With r²SCAN+rVV10, we obtain for Si$_{2}$H$_{6}$/monolayer WSe$_{2}$, freestanding (coverage 0.66 per nm², intact) a shortest nonbonded Si···Se distance between adsorbate Si and surface Se of 3.71 angstrom, a largest change in Si-Si bond length on adsorption of 0.013 angstrom and a largest Δr(Si–H) upon adsorption of 0.001 angstrom.